First-principles data

With MACE-MPA-0 (machine-learned potential), we obtain for the (11-20) facet of rhombohedral ordered Ta0.5Nb0.5C in No. 166 (7.8 Å thick) a surface energy per unit area of 2.63 J/m^2.
Calculations on the (100) facet of orthorhombic CuAg2Sb in No. 31 (9.2 Å thick) with r2SCAN (remark: doubtful: it includes the strain energy of another functional's geometry) yield a surface energy per unit area of 0.52 J/m^2.
Calculations on the (100) facet of tetragonal NbTiO4 in No. 119 (3.9 Å thick) with r2SCAN (remark: doubtful: it includes the strain energy of another functional's geometry) yield a surface energy per unit area of 0.70 J/m^2.
Calculations on the (010) facet of orthorhombic FeMnB2 in No. 26 (4.0 Å thick) with PBEsol yield a surface energy per unit area of 3.45 J/m^2.
Calculations on the (001) facet of tetragonal NbTi2N3 in No. 139 (12.8 Å thick) with LDA yield a surface energy per unit area of 1.82 J/m^2.
Calculations on the (001) facet of FeSi-type RuGe (9.8 Å thick) with PBE yield a surface energy per unit area of 1.61 J/m^2.
Calculations on the (010) facet of monoclinic AlIn2P3 in No. 9 (10.5 Å thick) with LDA yield a surface energy per unit area of 0.78 J/m^2.
Calculations on the (100) facet of orthorhombic GeTiO4 in No. 65 (13.0 Å thick) with LDA (remark: doubtful: it includes the strain energy of another functional's geometry) yield a surface energy per unit area of 0.86 J/m^2.
With PBE+D3(BJ), we obtain for the (110) facet of β-cristobalite silicon dioxide in No. 122 (7.1 Å thick) (remark: doubtful: it includes the strain energy of another functional's geometry) a surface energy per unit area of 2.04 J/m^2. In experiments on SiO2 (phase not stated), the mean surface energy is 0.2577 J/m² (powder, filler surface in air, sum of dispersion and polar components, gravimetric wetting measurement).
Calculations on the (100) facet of tetragonal ordered SrHf0.5Zr0.5O3 in No. 87 (11.6 Å thick) with r2SCAN (remark: doubtful: it includes the strain energy of another functional's geometry) yield a surface energy per unit area of 1.31 J/m^2.
With PBEsol, we obtain for the (010) facet of monoclinic SnInAg in No. 8 (8.5 Å thick) (remark: doubtful: it includes the strain energy of another functional's geometry) a surface energy per unit area of 0.46 J/m^2.
With PET-MAD-S 1.6 (machine-learned potential), we obtain for the (110) facet of tetragonal Mo3Nb2 in No. 139 (6.7 Å thick) a surface energy per unit area of 2.67 J/m^2.